α-cristobalite SiO₂(101) surface with 4.9 single silanol groups per nm², band of the Si-O stretch of OH bonded to Si (mixed with the bend of OH bonded to Si; the lower in wavenumber of 2 such; 2 modes per cell) at the reacting site after the step O-SiH2I* + H2O → O-SiH2(OH)* + HI (earlier: SiH2I2 binds at O-H and loses I as HI), 1.6 nm² cell / PBEsol (remark: not checked against measurements; the product may have lower forms; rough, from few k-points) / infrared intensity (per cell, summed over both in-plane directions): 160 km/mol